Computed values

PtVO₄ (space group No. 109) was studied in PBE+U, where its magnetic moment per atom equals 0.00 Bohr magnetons per atom. Nd2Sn3Sb5 (space group I4/mmm) was studied in r2SCAN+rVV10 (remark: 4f moments left out), where its magnetic moment per atom equals 0.00 Bohr magnetons per atom. Cs₂Ga₂U₃O₁₃ (space group No. 166) was studied in r2SCAN+U, where its magnetic moment per atom equals 0.00 Bohr magnetons per atom. KFe₂Se₂ (space group No. 12) was studied in DFT (r2SCAN), where its magnetic moment per atom equals 0.00 Bohr magnetons per atom. AgCuCl₄ (space group No. 2) was studied in r2SCAN+D4, where its magnetic moment per atom equals 0.00 Bohr magnetons per atom. ilmenite NaSbO₃ (space group No. 148) was studied in optB86b-vdW, where its magnetic moment per atom equals 0.00 Bohr magnetons per atom. Sr₂TiH₆ (space group No. 164) was studied in DFT (PBE), where its magnetic moment per atom equals 0.00 Bohr magnetons per atom. ZrRuTe (space group F-43m) was studied in DFT (r2SCAN), where its magnetic moment per atom equals 0.00 Bohr magnetons per atom. Sr₂AuN (space group No. 63) was studied in DFT (r2SCAN), where its magnetic moment per atom equals 0.00 Bohr magnetons per atom. Within DFT (r2SCAN), chalcopyrite MnSnAs₂ is found to have a magnetic moment per atom of 0.00 Bohr magnetons per atom. Within DFT (PBE), Y₅Sb₃ (space group No. 193) is found to have a magnetic moment per atom of 0.04 Bohr magnetons per atom. Rb₂SeCl₂F₄ (space group No. 139) was studied in DFT (r2SCAN), where its magnetic moment per atom equals 0.00 Bohr magnetons per atom. Pb2TeSe (space group R-3m) was studied in r2SCAN+rVV10, where its magnetic moment per atom equals 0.00 Bohr magnetons per atom. Within DFT (r2SCAN), Rb₂AgInF₆ (space group No. 15) is found to have a magnetic moment per atom of 0.00 Bohr magnetons per atom. LiCu2P (space group Cmcm) was studied in DFT (r2SCAN), where its magnetic moment per atom equals 0.00 Bohr magnetons per atom. Cs₃FeO₃ (space group No. 189) was studied in DFT (r2SCAN), where its magnetic moment per atom equals 0.00 Bohr magnetons per atom.